Q: What does LDA give for CaMn2Sn2 in I4/mmm?
A: The magnetic moment is 0.00 μ_B/atom.

Task: estimate the HSE06 result for Nb2WCN2 in Amm2.
Answer: DOS near EF (about ±0.2 eV) 0.084 states/eV per atom, Voigt–Reuss–Hill shear modulus 257.3 GPa, VRH-averaged elastic modulus E 624.4 GPa, VRH Poisson's ratio 0.213, vL (polycrystal) 8.127 km/s and polycrystalline transverse sound velocity 4.906 km/s

Q: What does HSE06+D3(BJ) give for AsO2 in Im-3m?
A: The lowest zone-center optical phonon frequency (negative if imaginary) is 143.0 1/cm.

Task: estimate the r2SCAN result for Li2PbSe2 in P-3m1.
Answer: harmonic mean of the directional hole effective masses 0.500 m₀

Q: What does PBEsol give for Cu2CoSiSe2Te2 in C2 (remark: not the ground state)?
A: The DOS near EF (about ±0.2 eV) is 0.589 states/eV per atom, the spin polarization near EF is -36.33 % and the largest single-site spin moment (m_max) is 1.714 Bohr magnetons.

Q: What does r2SCAN give for ordered Sn0.125Ge0.25Si0.625 in P-42m (+1% axial strain in the [001] direction)?
A: The calculated smallest direct gap is 0.411 eV.

Task: estimate the r2SCAN result for La3YCo4 in Imm2.
Answer: mean separation ⟨d⟩ between yttrium and its 6 closest neighbors 2.948 Å

Q: What does r2SCAN give for Cu2GaBTe4 in I-4?
A: The formation energy is -0.11 eV per atom.

Q: What does PBEsol0 give for InMnGaF6 in P312 (ε_biax = -1.5% in the (0001) plane)?
A: The V/N is 16.2 Å³/atom.

Q: What does r2SCAN give for AgCuHgSnTe4 in I-4 (under 2 GPa)?
A: The dilatation ΔV/V is -3.930 %.

Task: estimate the HISS result for ordered Mg0.25Hg0.5Zn0.25Se in R3m (with the lattice vectors of MgHg2ZnS4) (remark: without LO-TO splitting).
Answer: maximum zone-center phonon frequency (no LO-TO splitting) 365 1/cm

Task: estimate the mBEEF result for ordered MgS0.8Te0.2 in I-4m2.
Answer: calculated Eg 2.66 eV

Task: estimate the GW (G₀W₀@r2SCAN) result for ordered Ba0.5Sr0.5Al2O4 in P-31m.
Answer: calculated Eg 6.99 eV

Q: What does PBEsol give for Ba3Sc4O9 in R-3 (ε_biax = +1.5% in the (11-20) plane) (remark: without LO-TO splitting)?
A: The maximum zone-center phonon frequency (no LO-TO splitting) is 696 1/cm.

Q: What does PBEsol give for MnIr5 in Cmmm?
A: The calculated Eg is 0.00 eV.

Task: estimate the PBEsol result for MgAg2GeS4 in I-4.
Answer: harmonic mean of the directional hole effective masses 0.579 m₀, Voigt–Reuss–Hill shear modulus 17.32 GPa, VRH-averaged elastic modulus E 47.68 GPa, C11 78.88 GPa, C12 57.72 GPa and C13 57.15 GPa

Q: What does MACE-MPA-0 (machine-learned potential) give for ordered Ca2IrIn0.5Ga0.5N in I4/mmm?
A: The V/N is 20.2 Å³/atom.

Q: What does PBEsol+SOC give for LaAuCdGe2 in I-4m2?
A: The DOS near EF (about ±0.2 eV) is 0.497 states/eV per atom.

Task: estimate the PBEsol result for Rb2AgRhF6 in Fm-3m (on the lattice of Cs2AgRhF6).
Answer: calculated smallest direct gap 1.195 eV

Task: estimate the evGW0@r2SCAN result for InGaAlAs3 in C222_1.
Answer: calculated smallest direct gap 1.564 eV

Q: What does PBEsol give for Ba3CaS4 in P4/mmm?
A: The V/N is 29.7 Å³/atom.

Task: estimate the PBEsol result for YCuZn in C2/m.
Answer: DOS near EF (about ±0.2 eV) 0.659 states/eV per atom, Voigt–Reuss–Hill shear modulus 26.33 GPa, VRH-averaged elastic modulus E 71.71 GPa, intraband plasma frequency ωp (isotropic average) 4.128 eV, direction-averaged ρλ 13.63 10⁻¹⁶ Ω m² and VRH Poisson's ratio 0.362

Q: What does r2SCAN give for WRuAg2 in Amm2?
A: The mass density is 12.83 g/cm³, the average nearest-neighbor distance is 2.587 Å, the a-axis lattice constant is 4.522 Å, the b lattice parameter is 5.848 Å, the c-axis lattice parameter is 9.798 Å and the average nearest-neighbor distance at the 12-coordinate Ag site is 2.862 Å.

Q: What does PBEsol give for TiGaN2 in R3m?
A: The lowest zone-center optical phonon frequency (negative if imaginary) is 89.73 1/cm.

Q: What does BEEF-vdW give for ZnLaPtAu in R3m?
A: The V/N is 22.3 Å³/atom.

Task: estimate the PET-OMat-S (machine-learned potential) result for Al5N2P2Sb in R3m (+2.25% uniaxial strain along [11-20], other dimensions held).
Answer: lowest zone-center optical phonon frequency (negative if imaginary) 54.90 1/cm

Task: estimate the MACE-MPA-0 (machine-learned potential) result for ordered Hg0.25Zn0.75S0.25Te0.75 in P3m1 (ε_biax = +0.8% in the (10-10) plane) (remark: without LO-TO splitting).
Answer: maximum zone-center phonon frequency (no LO-TO splitting) 267 1/cm

Q: What does SevenNet-l3i5 (machine-learned potential) give for L12 VIr3 (-1.5% axial strain in the [001] direction) (remark: without LO-TO splitting)?
A: The maximum zone-center phonon frequency (no LO-TO splitting) is 174 1/cm.

Task: estimate the PBEsol result for In3AlSb4 in R3m.
Answer: lowest zone-center optical phonon frequency (negative if imaginary) 28.13 1/cm

Task: estimate the EAM (force field) result for WNi2 in P6/mmm.
Answer: lowest zone-center optical phonon frequency (negative if imaginary) 34.02 1/cm

Q: What does r2SCAN give for Ti2ZnGe3 in Amm2 (ε_biax = +2% in the (100) plane)?
A: The a-axis lattice constant is 3.616 Å, the b lattice parameter is 3.745 Å, the c-axis lattice parameter is 14.25 Å, the mass density is 6.523 g/cm³, the average nearest-neighbor distance is 2.623 Å and the minimum first-shell coordination distance d_min of Ti is 2.630 Å.

Q: What does PBEsol give for CaMoN2 in P6_3/mmc?
A: The lowest zone-center optical phonon frequency (negative if imaginary) is 118.1 1/cm.